First-principles data

Crystal, System, Functional, Remark, "W 4f7/2 binding energy (referenced to the Fermi level, calibrated to one measured line) [eV]", W 4f7/2 core-level shift with respect to the substrate line [eV]
bare W(110), "surface W atom (bonded to 10 W, and to F of the adsorbate; level with the adsorbate-free surface's top heavy atom; one of 3 alike) beside intact adsorbed hexafluorobutadiene, coverage 0.88 per nm²", PBEsol ΔSCF on r²SCAN+rVV10 geometries, "its lab check passed, but had no case like this; at best metastable, as a reacted form is lower", 31.40, 0.01